Computed values

Crystal; Space group; System; Functional; Remark; Result; measured
InAlBN₃; Cm; B_{Al}× defect (site 2 of 2), 36-atom cell; PBEsol; -; "mean outward NN displacement Δr around the defect -0.102 Å; max. displacement of host atoms 0.286 Å"; -
K₄CdAs₂; R3̄m; Ca_{K} defect (10-fold site), 1 in 16; LDA; doubtful: it includes the strain energy of another functional's geometry; substitutional energy -0.2 eV; -
TiNbAl₆; P4/mmm; Cd_{Al} defect (next to 8 Al and 4 Nb), 1 in 24; rev-vdW-DF2; -; average DOS within approximately ±0.4 eV of the Fermi level 0.379 states/eV per atom; -
Bi₃Sb₃SeS₂Te₆; Cm; -; r2SCAN+D4; doubtful: it includes the strain energy of another functional's geometry; excess enthalpy over a mechanical mixture of R3m BiSbSeTe₂ and R3m BiSbSTe₂ 2.485 meV/atom; -
rock-salt TiN; Fm-3m; neutral H interstitial, 32-atom cell; r²SCAN; -; average DOS within approximately ±0.4 eV of the Fermi level 0.389 states/eV per atom; -
ScTaMo4; F-43m; -; PBE; -; average DOS within approximately ±0.4 eV of the Fermi level 0.579 states/eV per atom; -
InBr(010) surface; Cmcm; 12.1 Å film; PET-MAD-S 1.6 (machine-learned potential); -; surface energy per unit area 0.1 J/m^2; -
TiCrBr₆; -; sheet; PBE; -; EA 4.8 eV; -
wurtzite AlN(101̄0) surface; -; 10.9 Å film; PBE; -; VBM depth below vacuum 5.6 eV; AlN (P63mc): ionisation energy 9.5 eV (air-exposed epitaxial film, unchanged after sputter and anneal, synchrotron ARUPS)
Ca₃S₂Se(112̄0) surface; P6̄m2; 6.0 Å film; LDA; -; EA 2.9 eV; -
Cr3Si-type Ti₃Hg; -; Hg_{Ti}× defect, 32-atom cell; PBE; -; "mean outward NN displacement Δr around the defect 0.039 Å; max. displacement of host atoms 0.157 Å"; -
YAlPAs; Pmm2; Si_{Al} defect, 25% Si; r²SCAN; -; "calculated max. energy gap near E_F 0.299 eV; calculated energy of the lowest unoccupied state relative to the highest occupied state 0.000 eV"; -
Ta3VZr4C4N4; P3m1; Bi substituting for Ta, 1 in 6; PBEsol; -; "lattice parameter a 6.155 Å; cell parameter along the c axis 5.747 Å; mean dopant-site bond length (CN = 6) 2.462 Å; change in average atomic volume 2.846 %"; -
InAu₂BiSb₂; R3m; -; PBE; -; "lattice parameter a 4.640 Å; cell parameter along the c axis 26.33 Å"; -
MoFe₂B₄(001) surface; Immm; 6.3 Å film; r²SCAN; -; "average DOS within approximately ±0.2 eV of the Fermi level 0.321 states/eV per atom; spin polarization around the Fermi energy -27.22 %; maximum spin magnetic moment on a single atom 2.118 μB"; -
NbSiC₂; Pm; -; r²SCAN; -; average DOS within approximately ±0.4 eV of the Fermi level 0.290 states/eV per atom; -
HfTi₃Si₄; Pm; Siᵢ× defect, 32-atom cell; PBEsol; -; max. displacement of host atoms 0.312 Å; -
HfSnO₄(010) surface; P2₁/m; 5.2 Å film; PBE; -; EA 4.6 eV; -
GaAlIn2O6; Pm; -; MACE-MPA-0 (machine-learned potential); -; "ω_max(Γ) of the simulation cell 751.8 cm^-1; excess enthalpy over a mechanical mixture of Pm GaAl₃O₆ and Pm GaIn₃O₆ 89.63 meV/atom"; -
WMoTe₄; P6̄m2; V_{Te}× defect (next to 3 Mo), 24-atom cell, from the pure elements; PET-OMat-S (machine-learned potential); doubtful: it includes the strain energy of another functional's geometry; defect formation energy 2.7 eV; -
rock-salt InN(001) surface; Fm3̄m; 7.0 Å film; revPBE+D3(BJ); -; average DOS within approximately ±0.2 eV of the Fermi level 0.120 states/eV per atom; -
WAl₁₂(001) surface; Im3̄; 3.8 Å film; PBE; -; workfunction 4.2 eV; -
Hf₂TiC₃; P2/m; -; PBEsol; -; enthalpy of formation -0.9 eV/atom; -
RhPtPb₄(110) surface; Cmme; 10.1 Å film; PBEsol; -; average DOS within approximately ±0.2 eV of the Fermi level 0.706 states/eV per atom; -
Os2Ru2GeSn3; P1; -; HSE06; -; calculated E_gap 0.4 eV; -
YIn₃N₄; Cmmm; -; PET-OMat-S (machine-learned potential); -; bulk modulus K 170 GPa; -
Ru₂IrAg; Pmmm; -; PBE; -; "S-wave velocity of the polycrystalline material 2.861 km s⁻¹; Θ_D (elastic) 384.6 K"; -
Co4NiSi10; R-3m; -; MACE-MPA-0 (machine-learned potential); -; enthalpy of formation -0.5 eV/atom; -
ThGe₂(001) surface; Cmcm; 6.0 Å film; r²SCAN; -; workfunction 3.6 eV; -
TiWRuCu; P4mm; -; MACE-MPA-0 (machine-learned potential); -; volume 14 Å³/atom; -
CdHg₂Se₃; P3m1; -; PBEsol; -; "lattice parameter a 4.336 Å; cell parameter along the c axis 10.60 Å"; -
layered perovskite LiLaTiO₄(100) surface; -; 5.6 Å film; PBE; -; "average nearest-neighbor distance 2.000 Å; separation of the film's two opposite outermost atomic planes 4.385 Å; shortest interatomic contact 1.760 Å"; -